First-principles data

1. hydroxylated (101) face of α-cristobalite SiO₂ with 4.9 OH nm⁻² present as single silanols, band of the antisymmetric O-C stretch of CH bonded to two O (one mode per cell) at the reacting site after the step O-HfCl3* + HCOOH → O-HfCl2(O2CH)* + HCl (earlier: HfCl4 binds at O-H and loses Cl as HCl), 1.6 nm² surface cell: PBEsol (remark: another conformer than in r2SCAN+rVV10; the product may have lower forms) average length of the stretching bonds 1.260 Å